Calculated properties

Compound & Space group & Case & Theory & Average outward relaxation of the first-neighbor shell around the defect [Å] & Largest host-atom relaxation distance [Å] \\
\hline
Mn$_2$IrCo$_3$Ga$_2$ & P$\bar{4}$m2 & neutral Co$_\text{Mn}$, 32-atom cell & r2SCAN & -0.013 & 0.055 \\
Sc$_2$IrCu & Fm$\bar{3}$m & neutral V$_\text{Sc}$, 32-atom cell & r2SCAN & 0.073 & 0.115 \\